Computed values

formula; symmetry; method; remark; electronic DOS in a window of about ±0.2 eV centered on the Fermi energy [states/eV per atom]; average Fermi velocity [10⁵ m/s]; spin polarization around the Fermi energy [%]; largest atomic spin magnetic moment [μ_B]
AgMnSe2; R3m; DFT-PBEsol; not the ground state; 0.533; 3.321; 22.99; 3.597